Calculated properties

OH-terminated amorphous InGaZnO$_{4}$ (restructured, HF uptake of 1.7 molecules nm⁻²), 1.16 nm² cell | r²SCAN+rVV10 (remark: a rebuilt layer, which a real surface needn't reach; from a provisional projection; one patch of a glass that a learned potential made) | mean F-Ga ICOHP for added F bonded to 1 Ga: -6.19 eV | avg. F-Ga bond order from ICOBI, added F on 1 Ga: 0.56
restructured clean β-Ga$_{2}$O$_{3}$(010) after a surface uptake of 5.1 HF nm⁻², 1.37 nm² cell | r²SCAN+rVV10 (remark: a rebuilt layer, which a real surface needn't reach; from a provisional projection) | mean F-Ga ICOHP for added F bonded to 1 Ga: -6.79 eV | avg. F-Ga bond order from ICOBI, added F on 1 Ga: 0.62